{"formula": "barium oxide", "sg": "F-43m, cubic", "xc": "LDA", "energy relative to the rocksalt structure [meV/atom]": 97.49}
{"formula": "Ta5Pd intermetallic", "sg": "Cmmm, orthorhombic", "xc": "PBEsol", "lowest optical phonon at the zone centre (negative if imaginary) [cm⁻¹]": 92.91}